Calculated properties

Formula	Space group	Method	Remark	Formation energy [eV/atom]
Y2Ta2C3	C2/m	OFR2	doubtful: it includes the strain energy of another functional's geometry	-0.65
Ce4Cu4O4Te3S	I4mm	DFT-PBEsol	-	-1.83
ZnGa2Po3Te	Cm	DFT-r2SCAN	-	-0.32
As2HfMg	R3m	r2SCAN-L	doubtful: it includes the strain energy of another functional's geometry	-0.79
Hg2Zn6SeSTe6	Cm	N12	-	-0.35
Sb2TiZr	P2_1	MS-PBEl	doubtful: it includes the strain energy of another functional's geometry	-0.67
Rh3Sn	Pm-3m	SCAN+rVV10	-	-0.23
Al4CdP3SbSe	Pm	DFT-PBEsol	-	-0.43
Mn2CrGeN	I4/mcm	DFT-r2SCAN	doubtful	-0.24
Mg3Lu3Ir2Au	P-62m	PET-MAD-S 1.6 (machine-learned potential)	-	-0.72
CsF6NaPb	P312	r2SCAN+rVV10	doubtful: it includes the strain energy of another functional's geometry	-2.61
Sc2GeN	P63/mmc	optPBE-vdW	doubtful: it includes the strain energy of another functional's geometry	-1.40